{"compound": "metallic rhodium (Rh)", "space_group": "Fm-3m", "system": "solute element Ni at the (111)-oriented free surface, unreconstructed stepped (332) surface, 12.3 Å wide terraces, close-packed B steps with triangular microfacets, one first-layer Rh at the step bottom replaced by Ni every 8.0 Å along the step", "method": "RPBE on rescaled PBEsol geometries", "magnetic moment of Ni [μB]": 0.1}